Calculated properties

## SrCaFe4As4 in #65
revTPSS results
remark: doubtful: it includes the strain energy of another functional's geometry
energy of mixing from SrFe2As2 and CaFe2As2 in the I4/mmm structure: 9.762 meV/atom